DFT results

[GGA-PBEsol] B2 FeCo, (110) surface, 4.0 Å slab: vacuum work function = 4.90 eV